Calculated properties

r²SCAN predicts that a carbon substitutional on nitrogen complexed with an oxygen substitutional on nitrogen in h-boron nitride (at the measured lattice, charge 0, atom: O with 3 B at 1.45 to 1.54 Å, part of the defect) has a Bader charge of O (ground state) of -1.63 e.
r²SCAN+rVV10 gives a bilayer of ZrSSe (S-Zr-Se from the bottom) on PtSe2 midway between AbC AbC and AbC BcA stacking (sites lettered from the bottom, anions in capitals, strained to a common lattice) (remark: not checked against measurements) an energy relative to AbC AbC stacking of 25.32 meV per unit cell, an interlayer spacing between the facing atomic planes of 3.172 Å and an electrostatic potential step (vacuum above minus below) of -86.3 mV.
transition-state theory with Eckart tunneling on PW6B95-D3(BJ)//ωB97X-D3(BJ) predicts that the gas-phase protolysis MoH2(EtCp)2 + HCOOH → MoH(EtCp)2(HCOO) + H2 (remark: the same calculation in ωB97M-V missed its lab check on rates) has a log10 of the rate constant in cm³ molecule⁻¹ s⁻¹ (100 °C, high-pressure limit) of -32.4, a log10 of the rate constant in cm³ molecule⁻¹ s⁻¹ (200 °C, high-pressure limit) of -28.6, a log10 of the rate constant in cm³ molecule⁻¹ s⁻¹ (300 °C, high-pressure limit) of -26.1 and a log10 of the rate constant in cm³ molecule⁻¹ s⁻¹ (400 °C, high-pressure limit) of -24.3.
LAK on r²SCAN geometries gives an O atom (bonded to 2 In and 1 Ga at 1.85 to 2.23 Å) in amorphous In-Ga-O with In:Ga = 2:1 (quenched structure 5, no defects) (remark: such values missed their lab check; a learned potential made the glass) a quadrupole coupling C_Q of ¹⁷O of 3.18 MHz.
HSE gives an As vacancy near the heterointerface of Al0.25Ga0.75As grown pseudomorphically on GaAs(001) (0.7 Å into the GaAs from interface 1, site bonded to 4 Ga) (remark: one site in one model; a metastable level; the defect moves or rebonds away from this site; not converged with the cell's size; this method missed its lab check; includes rebonding) a vertical level above valence band of GaAs (charge -1 to -2) of 1.62 eV, a relaxation energy after the vertical transition (charge -1 to -2) of 0.42 eV, a vertical level above valence band of GaAs (charge -2 to -1) of 0.38 eV, a relaxation energy after the vertical transition (charge -2 to -1) of 0.82 eV and a mass-weighted displacement ΔQ between the charge states (-1/-2) of 18.9 amu^½ Å.
r²SCAN+rVV10 gives the reaction InMe3 → InMe2* + Me* (dissociative adsorption) on bare m-ZrO2(-111) (in-plane supercell area of 1.33 nm²) a zero-point correction to the adsorption energy before reaction of 0.00 eV and a zero-point correction to the reaction energy (from the separated reactants to the product) of -0.01 eV.
r²SCAN gives an In atom (bonded to 6 O; 2.87 Å from the defect) at interstitial H (charge -1; as a hydroxyl; nearest metals Zn at 2.3 Å, In at 2.5 Å, In at 2.7 Å, In at 2.8 Å and In at 2.9 Å) in amorphous In-Zn-O with In:Zn = 2:1 (remark: not checked against measurements; a learned potential made the glass; it may ionize in a larger cell; metals trap two of the electrons, and in HSE06 such forms are almost never as stable as charge +1; without the cell's charged background, about 0.2 eV higher per unit of positive charge; with the core hole its sign may differ) an initial-state In 1s binding-energy shift (relative to its element's mean in the defect-free film) of -0.40 eV and an initial-state In 1s binding-energy shift (relative to the same atom without the defect) of -0.38 eV.
r²SCAN+rVV10 gives SiMe3(NMe2) adsorbed on α-cristobalite SiO2(101) with 4.9 Si-H per nm² (molecular adsorption, coverage 0.61 nm⁻²) a deformation energy of the surface of 0.01 eV, a deformation energy of the adsorbate of 0.02 eV, an interaction energy of the deformed adsorbate and surface of -0.46 eV and a nonlocal dispersion term of the adsorption energy of -0.33 eV.
rev-vdW-DF2 predicts that AlH3(N(CH3)3) on the Cl-covered Mo(110) surface (8.0 Cl nm⁻²) (in-plane cell area 1.12 nm²) (remark: the layer rearranges into a higher form than its reference, and a lower one may exist; it may split as it lands) has a net Bader charge on the adsorbate of 0.40 e, a work function change on adsorption of -1.14 eV and a highest harmonic wavenumber of the adsorbate of 3062 cm-1.
rev-vdW-DF2//r²SCAN+rVV10 gives initially bare α-MoO3(010), after replacing 1.5 O per nm² by S (surface area of 1.29 nm² per cell) (remark: the slab may be too thin) a shift of the vacuum level from the unmodified surface (against the potential deep in the slab) of -0.37 eV.
RPBE ΔSCF on r²SCAN+rVV10 geometries gives an O atom (bonded to C, and to Si of the surface) of intact adsorbed Cr(CO)6 on clean NiSi(010) surface (indexed in Pnma with b as the shortest axis) (at a coverage of 0.89/nm²) (remark: not checked against measurements; the thin slab distorts; the surface is metastable, as it has a lower form; at best metastable, as a reacted form is lower) a core-level O 1s binding-energy shift (relative to O bonded to C in gaseous Cr(CO)6, after adding the adsorbate-free surface's work function) of -3.85 eV.
rev-vdW-DF2 gives the reaction Ru(CH2CHCH2)2(cod)* → Ru(CH2CHCH2)(CH2CCH2)(cod)* + H* on Ru(0001) precovered with 10.1 H per nm² (1.59 nm² cell, cod: 1,5-cyclooctadiene) (remark: this method missed its lab check on clean surfaces' barriers; the search may have missed a lower arrangement of the layer; any barrier to entering the layer is left out) an energy of the transition state relative to the gas-phase reactant of -0.42 eV.
r²SCAN+rVV10//rev-vdW-DF2 gives the elementary step CH3CH2CH3* → CH3CH2CH2* + H* on the Al/Cu-terminated η2-CuAl(001) surface, with cell axes ordered b < c < a (remark: the same calculation in rev-vdW-DF2 missed its lab check) an activation barrier from the adsorbed reactant of 1.45 eV and an energy of the transition state relative to the gas-phase reactant of 1.12 eV.
HSE gives K on Ga's site in beta-Ga2O3 [C2/m] (on the Ga site with 4 O neighbours at a mean 1.84 Å, net spin 4 μB at charge +2 and 3 μB at charge +1, in a metastable form at charge +1) (remark: the same atoms are lower as another defect; the spin is unsure; such energies were too low in their lab check) a vertical emission energy if radiative (electron capture at charge +2) of 2.64 eV.
r²SCAN ΔSCF on r²SCAN+rVV10 geometries predicts that a surface Hf atom (bonded to 6 O, and to N of the adsorbate; 0.9 Å below the adsorbate-free surface's top heavy atom; one of 3 alike) beside the adsorbed product of the step Ta(NMe2)5 → Ta(NMe2)4* + NMe2* on bare m-HfO2(-111) surface (at a coverage of 0.76/nm²) (remark: its lab check passed, but had no case like this; the product may have lower forms; less sure for a transition metal in a compound) has a core-level Hf 4f7/2 binding-energy shift (relative to the substrate's own line) of -0.02 eV, an initial-state part of the Hf 4f7/2 shift (relative to the substrate's own line) of 0.02 eV and a final-state (screening) part of the Hf 4f7/2 shift (relative to the substrate's own line) of -0.04 eV.
r²SCAN+rVV10 predicts that a Pca2_1 ZrO2 (100) slab in vacuum (6 cation layers) (polar axis [001], bare (1×2) slab, 2 Lu on Zr sites and 1 oxygen vacancy per 51 Å², dopants in the topmost cation layer) (remark: not checked against measurements; the doped film is only metastable; the k-mesh can miss a band edge; 4f levels left out) has an ionisation energy (face near the dopants) of 7.04 eV, an ionisation energy (far face) of 7.58 eV, an electron affinity (face near the dopants) of 3.05 eV, an electron affinity (far face) of 3.59 eV and a calculated band gap (counting any surface states) of 3.99 eV.
HSE06 on r²SCAN geometries predicts that a Ga atom (bonded to 5 O; 3.27 Å from the defect) (the lower in coupling of 2 such) at an O vacancy (charge 0; the missing O was bonded to 3 Ga; nearest metals Ga at 1.5 Å, Ga at 1.5 Å, Ga at 2.4 Å, Ga at 2.9 Å and Ga at 3.3 Å) in amorphous Ga-Zn oxide (Ga:Zn = 5:1) (remark: such values missed their lab check; a learned potential made the glass) has a quadrupole coupling C_Q of ⁷¹Ga of 14.1 MHz.
r²SCAN predicts that a vanadium substitutional on silicon complexed with a carbon self-interstitial in 4H-carborundum (4H polytype, charge +1, C3v symmetry, atom: the defect's C, with 1 C and 1 V as neighbours) (remark: the ground state's spin is unsure) has a single-atom (Einstein) wavenumber (stiffest axis, with all other atoms held) of 1309 cm-1, a single-atom (Einstein) wavenumber (middle axis, with all other atoms held) of 429 cm-1 and a single-atom (Einstein) wavenumber (softest axis, with all other atoms held) of 427 cm-1.
rev-vdW-DF2 gives CH2C* decomposition to CH2* + C* on Si-terminated HfSi (210) (axes ordered b < c < a) (remark: not checked against measurements; the surface itself rearranges) a reaction energy (each species adsorbed separately) of 0.56 eV.
ωB97M-V//ωB97X-D3(BJ) predicts that gaseous MnCp(SMe2) (name: (cyclopentadienyl)(dimethyl sulfide)manganese) (remark: not checked against measurements) has an adiabatic ionization energy of 4.82 eV.
HSE06 ΔSCF on r²SCAN+rVV10 geometries gives a Cl atom (no bond to the surface; accepting 3 H bonds from O) of reacted SiMe3Cl (split into C3H9Si (on O) and Cl (with no bond to the surface)) on amorphous Ta2O5 surface with OH at an areal density of 4.7 nm⁻² (at a coverage of 0.79/nm²) (remark: its lab check passed, but had no case like this; one small patch, and a learned potential made the glass; the surface is metastable, as it has a lower form; other products may be lower) a core-level Cl 2p3/2 binding energy (from the vacuum level of the adsorbate-free surface, calibrated to one measured line) of 201.99 eV.
ωB97M-V/SMD//B3LYP-D4 predicts that the breaking of the Si-N bond by HF2⁻(aq) in SiN_x modeled as the cluster SiF3-NHSiH3 (associative path, 1 extra explicit water, 1 M etchant) (remark: this method missed its lab check; with so few waters the separated reactants lie too high, so the etchant seems too reactive) has a Gibbs energy of the reactant complex relative to the separated reactants (25 °C) of 19.9 kJ/mol, a Gibbs energy of the first intermediate relative to the separated reactants (adduct, 25 °C) of -26.7 kJ/mol, a Gibbs energy of the second transition state relative to the separated reactants (Si-O forms and 2 H transfers, 25 °C) of 7.9 kJ/mol, a Gibbs energy of the second intermediate relative to the separated reactants (adduct, 25 °C) of -53.7 kJ/mol, a Gibbs energy of the third transition state relative to the separated reactants (Si-N breaks, 25 °C) of -29.0 kJ/mol and a Gibbs energy of the product complex relative to the separated reactants (25 °C) of -66.7 kJ/mol.
HSE06-D3(BJ)//r²SCAN+rVV10 predicts that the reaction N2H4(g) + H* → N2H3* + H2(g) (exchange with a surface group; the molecule's H atom bonds to the surface group's H atom, and the rest of the molecule stays on the surface) at a surface Ga atom on otherwise bare GaN(10-10) (A = 1.32 nm² per surface cell) (remark: not checked against measurements) has a reaction energy (from the separated reactants to the separated products) of -0.42 eV, a reaction energy (from the separated reactants to the separated products, at the best site found) of -1.11 eV, a reaction energy (from the separated reactants to the adsorbed products, before desorption) of -0.64 eV and a desorption energy of the gaseous product of 0.22 eV.
LC-ωPBE-D3(BJ)/SMD//B3LYP-D4 predicts that aqueous peracetic acid–HF oxidation of the Ge–H bond of Ge(SiH3)3–H as a molecular model of SiGe (microsolvated by 3 additional waters, 1 M etchant with its components preassociated, oxidation in a single step) (remark: this method missed its lab check; B3LYP-D4 and ωB97M-V disagree, so the saddle may be misplaced; ωB97M-V's barriers for Ge and SiGe are far above those from measured etch rates) has a Gibbs energy barrier at 25 °C (largest rise from the reactants or any minimum reached first) of 145.3 kJ/mol and a log10 of the Eyring rate per bond in s⁻¹ (25 °C, 1 mol/L of preassociated etchant) of -12.7.
PBEsol ΔSCF on r²SCAN+rVV10 geometries gives a Ge atom (bonded to 2 Si of the surface) of reacted GeCl4 (split into Ge (on Si) and 4 × Cl (on Ti)) on bare C54-TiSi2(001) (coverage 0.64 per nm²) (remark: not checked against measurements; the thin slab distorts; the surface is metastable, as it has a lower form; a 3p hole stands in for the 3d one; other products may be lower) a core-level Ge 3d5/2 binding-energy shift (relative to Ge bonded to 4 Cl in gaseous GeCl4, after adding the adsorbate-free surface's work function) of -6.29 eV.
PBEsol on r²SCAN geometries gives copper diffusion via vacancies in cubic trinickel silicide [Pm-3m, no. 221] (on the Ni sublattice, in a pair with one Ni vacancy) (remark: not checked against measurements; an upper bound; activation energies built on it missed their lab check) a migration barrier (in all three dimensions) of 1.11 eV and a top of the highest hop in which the guest moves (above the lowest guest-vacancy pair) of 0.82 eV.
rev-vdW-DF2 predicts that a 6-atom In cluster on bare Si(100), with buckled dimers (p(2×2)) (unreacted with the surface) (remark: the same calculation in r2SCAN+rVV10 missed its lab check; the flat form isn't level) has an energy of the heaped or upright form less the flat-lying form of 1.15 eV.
harmonic transition-state theory on rev-vdW-DF2 gives the reaction AlH(CH3)2* → AlH(CH3)* + CH3* on Al/Ni-terminated NiAl(110) precovered with 3.2 CH2CHCH2 per nm² (0.94 nm² cell) (remark: this method missed its lab check on clean surfaces' barriers; the saddle has no imaginary mode on a rigid slab) a log10 of the forward rate constant in s⁻¹ (200 °C) of 8.8, a log10 of the forward rate constant in s⁻¹ (300 °C) of 9.6, a log10 of the forward rate constant in s⁻¹ (400 °C) of 10.1, a log10 of the backward rate constant in s⁻¹ (300 °C, per site at unit coverages) of 9.6 and a log10 of the reaction probability per collision from the gas (300 °C, if the layer doesn't block it) of 0.0.
RPBE//rev-vdW-DF2 predicts that AlCl3 adsorbed on Al/Sc-terminated Al3Sc(111) precovered with 2.5 Me-amd per nm² (2.03 nm² cell, Me-amd: N,N'-dimethylacetamidinate) (remark: the same calculation in rev-vdW-DF2 missed its lab check on clean surfaces; the layer rearranges into a higher form than its reference, and a lower one may exist; the clean surface's cell may differ in width) has a change in adsorption energy from the clean surface (positive if weaker) of 1.19 eV.
r²SCAN with half a core hole predicts that an O atom (neighbours Zn at 1.95 Å (which has 4 O), Zn at 1.99 Å (4 O), Zn at 2.08 Å (4 O), In at 2.27 Å (6 O)) in non-crystalline In–Ga–Zn oxide with [In]:[Ga]:[Zn] = 2:1:3 (defect-free quenched configuration #1, spectral broadening 1 eV, measured ZnO peak used as the energy calibration standard) (remark: not checked against measurements; a learned potential made the glass) has a peak cross-section of the O K-edge absorption (1st of 3 peaks) of 1.13 Mb, a peak cross-section of the O K-edge absorption (2nd of 3 peaks) of 0.96 Mb and a peak cross-section of the O K-edge absorption (3rd of 3 peaks) of 0.58 Mb.
r²SCAN+rVV10 gives the etch step (*Ge)2(*GeH)Ge(OH) + HCl(g) → (*Ge)(*GeH)GeCl(OH) + *GeH (HCl breaking the Ge-Ge back bond) on (2×1)-reconstructed Ge(100) surface with one OH/H pair on every dimer and all OH on the same side of the row (at the Ge whose 2.45 Å bond ruptures, initially bound to O at 1.80 Å and to Ge at 2.44, 2.45 and 2.52 Å, lateral cell area 1.28 nm²) (remark: a proton is already shared or passed in the adsorbed state; the saddle covers only a later part of the step) a zero-point correction to the activation barrier (from the adsorbed state) of -0.20 eV.
PBEsol on HSE06 geometries predicts that a germanium substitutional on aluminum complexed with a magnesium substitutional on aluminum in 2H-aluminium nitride (charge +1, spin 1/2, about Cs symmetry, nucleus: Mg with 4 N at 1.99 to 2.20 Å, part of the defect, 2.2 Å from the atom with the most spin) (remark: the isotropic part lacks core polarization) has an isotropic ²⁵Mg hyperfine coupling a of 3.62 MHz and an axial ²⁵Mg hyperfine coupling b (A∥ = a + 2b) of -1.33 MHz.